| Compound | Functional | Energy change from the start [eV] |
|---|---|---|
| Si: silicon with 2 B added and 3 Si removed, in charge state −2, structure e47b83 | PBEsol | -0.44 |